Simulation summary

We ran PBE+D3 on Li2CuTeS3I (Cm) (+2% biaxial strain in the (010) plane, other dimensions held) and found that its hole mass (harmonic mean over directions) is 0.765 m_e.